Computed values

r2SCAN run on SrTiIr2Al (I-4m2, #119) finished: principal component of the electric field gradient at the strontium site = 5.24 ×10²¹ V/m², electric field gradient asymmetry η at the strontium nucleus = 0.00, abs(CQ) for Sr = 38.7 MHz, highest ν_NQR(Sr) = 6.44 MHz, principal component of the electric field gradient at the titanium site = 2.53 ×10²¹ V/m², electric field gradient asymmetry η at the titanium nucleus = 0.00
r2SCAN run on LaTiAs2 (R-3m, #166) finished: principal component of the electric field gradient at the lanthanum site = -0.07 ×10²¹ V/m², electric field gradient asymmetry η at the lanthanum nucleus = 0.00, abs(CQ) for La = 0.365 MHz, highest ν_NQR(La) = 0.078 MHz, principal component of the electric field gradient at the titanium site = -1.21 ×10²¹ V/m², electric field gradient asymmetry η at the titanium nucleus = 0.00
r2SCAN run on VW3Mo2 (Cmmm, #65) finished: principal component of the electric field gradient at the vanadium site = -1.07 ×10²¹ V/m², electric field gradient asymmetry η at the vanadium nucleus = 0.65, abs(CQ) for V = 1.34 MHz, highest ν_NQR(V) = 0.275 MHz
r2SCAN run on ScZr2AlC (P4/mmm, #123) finished: principal component of the electric field gradient at the scandium site = -10.0 ×10²¹ V/m², electric field gradient asymmetry η at the scandium nucleus = 0.00, abs(CQ) for Sc = 53.4 MHz, highest ν_NQR(Sc) = 11.4 MHz, principal component of the electric field gradient at the zirconium site = -25.0 ×10²¹ V/m², electric field gradient asymmetry η at the zirconium nucleus = 0.20
r2SCAN+rVV10 run on CaAgSb (P63mc, #186) finished: principal component of the electric field gradient at the calcium site = 0.52 ×10²¹ V/m², electric field gradient asymmetry η at the calcium nucleus = 0.00, abs(CQ) for Ca = 0.510 MHz, highest ν_NQR(Ca) = 0.109 MHz, principal component of the electric field gradient at the silver site = 4.16 ×10²¹ V/m², electric field gradient asymmetry η at the silver nucleus = 0.00
r2SCAN run on ordered Mg0.125Zn0.875O (P3m1, #156) finished: principal component of the electric field gradient at the magnesium site = 0.26 ×10²¹ V/m², electric field gradient asymmetry η at the magnesium nucleus = 0.00, abs(CQ) for Mg = 1.23 MHz, highest ν_NQR(Mg) = 0.369 MHz
r2SCAN+rVV10 run on NaSr3Br7 (Cmcm) finished: principal component of the electric field gradient at the sodium site = 0.78 ×10²¹ V/m², electric field gradient asymmetry η at the sodium nucleus = 0.87, abs(CQ) for Na = 1.97 MHz, highest ν_NQR(Na) = 1.10 MHz
r2SCAN run on La2MgRh3Ga4 (P-4m2, #115) finished: principal component of the electric field gradient at the lanthanum site = 5.10 ×10²¹ V/m², electric field gradient asymmetry η at the lanthanum nucleus = 0.01, abs(CQ) for La = 25.4 MHz, highest ν_NQR(La) = 5.45 MHz, principal component of the electric field gradient at the magnesium site = 0.20 ×10²¹ V/m², electric field gradient asymmetry η at the magnesium nucleus = 0.00
r2SCAN run on ZnGaON (Pca21) finished: principal component of the electric field gradient at the nitrogen site = -0.74 ×10²¹ V/m², electric field gradient asymmetry η at the nitrogen nucleus = 0.09, abs(CQ) for N = 0.364 MHz, highest ν_NQR(N) = 0.281 MHz
r2SCAN run on BaPt2As2 (C2/m, #12) finished: principal component of the electric field gradient at the barium site = -13.7 ×10²¹ V/m², electric field gradient asymmetry η at the barium nucleus = 0.14, abs(CQ) for Ba = 78.0 MHz, highest ν_NQR(Ba) = 39.1 MHz, principal component of the electric field gradient at the arsenic site = -13.4 ×10²¹ V/m², electric field gradient asymmetry η at the arsenic nucleus = 0.60
r2SCAN run on Ni2Zn3 (R-3m, #166) finished: principal component of the electric field gradient at the nickel site = -3.08 ×10²¹ V/m², electric field gradient asymmetry η at the nickel nucleus = 0.00, abs(CQ) for Ni = 12.1 MHz, highest ν_NQR(Ni) = 6.04 MHz
r2SCAN run on ScZr2InN (P4/mmm, #123) finished: principal component of the electric field gradient at the scandium site = -6.34 ×10²¹ V/m², electric field gradient asymmetry η at the scandium nucleus = 0.00, abs(CQ) for Sc = 33.7 MHz, highest ν_NQR(Sc) = 7.23 MHz, principal component of the electric field gradient at the zirconium site = -16.4 ×10²¹ V/m², electric field gradient asymmetry η at the zirconium nucleus = 0.40
r2SCAN run on Hf2PtGa2 (P4/mbm, #127) finished: principal component of the electric field gradient at the hafnium site = -15.2 ×10²¹ V/m², electric field gradient asymmetry η at the hafnium nucleus = 0.32, abs(CQ) for Hf = 1236 MHz, highest ν_NQR(Hf) = 262 MHz, principal component of the electric field gradient at the gallium site = -2.98 ×10²¹ V/m², electric field gradient asymmetry η at the gallium nucleus = 0.94
r2SCAN run on Y2MgRh5Si2 (P4/mbm, #127) finished: principal component of the electric field gradient at the silicon site = -1.32 ×10²¹ V/m², electric field gradient asymmetry η at the silicon nucleus = 0.72
r2SCAN run on KPt6AgB2 (P6/mmm) finished: principal component of the electric field gradient at the potassium site = 2.79 ×10²¹ V/m², electric field gradient asymmetry η at the potassium nucleus = 0.00, abs(CQ) for K = 4.07 MHz, highest ν_NQR(K) = 2.04 MHz, principal component of the electric field gradient at the silver site = 11.2 ×10²¹ V/m², electric field gradient asymmetry η at the silver nucleus = 0.00
r2SCAN run on AlCr2S4 (Fd-3m, #227) finished: principal component of the electric field gradient at the aluminum site = 0.00 ×10²¹ V/m², principal component of the electric field gradient at the chromium site = -0.24 ×10²¹ V/m², electric field gradient asymmetry η at the chromium nucleus = 0.00, abs(CQ) for Cr = 0.867 MHz, highest ν_NQR(Cr) = 0.434 MHz, principal component of the electric field gradient at the sulfur site = 5.44 ×10²¹ V/m²